DFT results

formula, method, remark, result, experimental value
Si(111)/BaPdS2(010) stack, r²SCAN+rVV10 with HSE06 band edges, -, band offset VBM(Si) − VBM(BaPdS2) 0.59 eV; band offset CBM(Si) − CBM(BaPdS2) 0.51 eV, -
MgTi2O5(001)/Ga2Te5(100) stack, r²SCAN+rVV10 with HSE06 band edges, -, band offset VBM(MgTi2O5) − VBM(Ga2Te5) -0.57 eV; band offset CBM(MgTi2O5) − CBM(Ga2Te5) 2.39 eV, -
Fdd2 PdF4(100) on P4/nmm AgLaOS(001), r²SCAN+rVV10 with HSE06 band edges, -, band offset VBM(PdF4) − VBM(AgLaOS) -1.53 eV; band offset CBM(PdF4) − CBM(AgLaOS) -0.97 eV, -
"SiGe(110)/AlGaAs2(112) [zincblende (110)] stack, lattice match 2", HSE06, not checked against measurements, band offset VBM(SiGe) − VBM(AlGaAs2) 0.56 eV; band offset CBM(SiGe) − CBM(AlGaAs2) -0.19 eV, -
Ca3V2O8(100)/Mg2PN3(100) stack, r²SCAN+rVV10 with HSE06 band edges, -, band offset VBM(Ca3V2O8) − VBM(Mg2PN3) -2.28 eV; band offset CBM(Ca3V2O8) − CBM(Mg2PN3) -2.43 eV, -
BaTe2(100)/hexagonal MoTe2(0001) stack, r²SCAN+rVV10 with HSE06 band edges, -, band offset VBM(BaTe2) − VBM(MoTe2) 0.75 eV; band offset CBM(BaTe2) − CBM(MoTe2) 0.62 eV, -
Pnma Na2S5(011) on P-4m2 Si3Ge(110) [diamond structure (100)], r²SCAN+rVV10 with HSE06 band edges, -, band offset VBM(Na2S5) − VBM(Si3Ge) -1.08 eV; band offset CBM(Na2S5) − CBM(Si3Ge) 0.87 eV, -
F-43m AlAs(110) on Pnma CaSnO3(001), r²SCAN+rVV10 with HSE06 band edges, -, band offset VBM(AlAs) − VBM(CaSnO3) 2.95 eV; band offset CBM(AlAs) − CBM(CaSnO3) 0.73 eV, -
Si2N2O(110)/ferroelectric orthorhombic HfO2(100) stack, r²SCAN+rVV10 with HSE06 band edges, -, band offset VBM(Si2N2O) − VBM(HfO2) 1.48 eV; band offset CBM(Si2N2O) − CBM(HfO2) 2.09 eV, -
"AlInAs2(001) [zincblende (100)]/ZnSnP2(100) stack, lattice match 3", r²SCAN+rVV10 with dielectric-dependent hybrid r²SCAN band edges, not checked against measurements, band offset VBM(AlInAs2) − VBM(ZnSnP2) 0.07 eV; band offset CBM(AlInAs2) − CBM(ZnSnP2) -0.12 eV, -
Cmm2 V2MoO8(010) on P-3m1 La2O2S(0001), r²SCAN+rVV10 with HSE06 band edges, -, band offset VBM(V2MoO8) − VBM(La2O2S) -0.85 eV; band offset CBM(V2MoO8) − CBM(La2O2S) -2.99 eV, -
YScO3(110)/CdAs2(110) stack, r²SCAN+rVV10 with HSE06 band edges, -, band offset VBM(YScO3) − VBM(CdAs2) -2.56 eV; band offset CBM(YScO3) − CBM(CdAs2) 2.83 eV, -
AlInAs2(100) [zincblende (110)]/YScO3(001) stack, r²SCAN+rVV10 with HSE06 band edges, -, band offset VBM(AlInAs2) − VBM(YScO3) 2.87 eV; band offset CBM(AlInAs2) − CBM(YScO3) -2.04 eV, -
"Ge(100)/ZnSnAs2(100) stack, lattice match 3", HSE06, this method missed its lab check, band offset VBM(Ge) − VBM(ZnSnAs2) 0.12 eV; band offset CBM(Ge) − CBM(ZnSnAs2) 0.18 eV, -
Cu3NbSe4(110)/WSe2(0001) stack, r²SCAN+rVV10 with HSE06 band edges, -, band offset VBM(Cu3NbSe4) − VBM(WSe2) 0.35 eV; band offset CBM(Cu3NbSe4) − CBM(WSe2) 1.08 eV, -
Mg3Sb2(10-11)/Pr2O2Te(103) stack, r²SCAN+rVV10 with HSE06 band edges, 4f levels left out, band offset VBM(Mg3Sb2) − VBM(Pr2O2Te) 1.29 eV; band offset CBM(Mg3Sb2) − CBM(Pr2O2Te) -0.44 eV, -
P-3m1 HfSe2(0001) on I4/mcm BaTe2(112), r²SCAN+rVV10 with HSE06 band edges, -, band offset VBM(HfSe2) − VBM(BaTe2) -0.95 eV; band offset CBM(HfSe2) − CBM(BaTe2) -1.03 eV, -
Fm-3m RbCl(110) on I-42d CuAlS2(110), r²SCAN+rVV10 with HSE06 band edges, -, band offset VBM(RbCl) − VBM(CuAlS2) -2.10 eV; band offset CBM(RbCl) − CBM(CuAlS2) 1.05 eV, -
C2/c Lu2SiO5(20-1) on P63/mmc Zr2N2S(0001), r²SCAN+rVV10 with HSE06 band edges, -, band offset VBM(Lu2SiO5) − VBM(Zr2N2S) -2.25 eV; band offset CBM(Lu2SiO5) − CBM(Zr2N2S) 2.83 eV, -
SrO2(001)/hexagonal GaN(10-10) stack, r²SCAN+rVV10 with HSE06 band edges, -, band offset VBM(SrO2) − VBM(GaN) -0.66 eV; band offset CBM(SrO2) − CBM(GaN) 0.84 eV, -
hexagonal CdSe(11-20)/SrMoO4(112) stack, r²SCAN+rVV10 with HSE06 band edges, -, band offset VBM(CdSe) − VBM(SrMoO4) 2.38 eV; band offset CBM(CdSe) − CBM(SrMoO4) -1.34 eV, -
BaSnF6(10-10)/SrO(100) stack, r²SCAN+rVV10 with HSE06 band edges, -, band offset VBM(BaSnF6) − VBM(SrO) -3.48 eV; band offset CBM(BaSnF6) − CBM(SrO) -0.51 eV, -
Mg3P2(100)/InGaO3(11-20) stack, r²SCAN+rVV10 with HSE06 band edges, -, band offset VBM(Mg3P2) − VBM(InGaO3) 2.95 eV; band offset CBM(Mg3P2) − CBM(InGaO3) 1.88 eV, -
CaPtF6(01-12)/MgGeN2(010) stack, r²SCAN+rVV10 with HSE06 band edges, -, band offset VBM(CaPtF6) − VBM(MgGeN2) -1.98 eV; band offset CBM(CaPtF6) − CBM(MgGeN2) -1.50 eV, -
GaSb(110)/Zn2SnO4(010) [spinel (110)] stack, r²SCAN+rVV10 with HSE06 band edges, -, band offset VBM(GaSb) − VBM(Zn2SnO4) 2.58 eV; band offset CBM(GaSb) − CBM(Zn2SnO4) 0.38 eV, -
"P-4m2 AlInP2(112) [zincblende (110)] on I-42d AgInS2(110), fit 2", HSE06, not checked against measurements, band offset VBM(AlInP2) − VBM(AgInS2) 0.28 eV; band offset CBM(AlInP2) − CBM(AgInS2) 1.01 eV, -
As2Se3(010)/Zn2SnO4(010) [spinel (110)] stack, r²SCAN+rVV10 with HSE06 band edges, -, band offset VBM(As2Se3) − VBM(Zn2SnO4) 1.64 eV; band offset CBM(As2Se3) − CBM(Zn2SnO4) 0.79 eV, -
AlSb(110)/AlP(110) stack, r²SCAN+rVV10 with HSE06 band edges, -, band offset VBM(AlSb) − VBM(AlP) 1.16 eV; band offset CBM(AlSb) − CBM(AlP) 0.45 eV, -
BaAu2P4(011)/InGaO3(10-10) stack, r²SCAN+rVV10 with HSE06 band edges, -, band offset VBM(BaAu2P4) − VBM(InGaO3) 3.06 eV; band offset CBM(BaAu2P4) − CBM(InGaO3) 0.53 eV, -
cubic BN(100)/Li3NbO4(100) stack, r²SCAN+rVV10 with HSE06 band edges, -, band offset VBM(BN) − VBM(Li3NbO4) 2.12 eV; band offset CBM(BN) − CBM(Li3NbO4) 2.43 eV, -
Si(110)/GaAs(110) stack, r²SCAN+rVV10, -, band offset VBM(Si) − VBM(GaAs) -0.26 eV, "the interface of Si with GaAs: valence band offset = 0.05 eV (in size, GaAs layer deposited on Si, strain state unknown)"
InBO3(10-11)/SrCaSn(100) stack, r²SCAN+rVV10 with HSE06 band edges, -, band offset VBM(InBO3) − VBM(SrCaSn) -3.98 eV; band offset CBM(InBO3) − CBM(SrCaSn) 0.16 eV, -